{"compound": "SrB6", "space_group": "Pm-3m", "method": "AM05", "calculated gap between the highest occupied and lowest unoccupied levels [eV]": 0.000}
{"compound": "Sc2Bi2Sb2Te9", "system": "neutral vacancy on the Te sublattice (site 3 of 9) in a sheet, calculated in a cell of 30 atoms", "method": "PBEsol", "calculated gap between the highest occupied and lowest unoccupied levels [eV]": 0.134}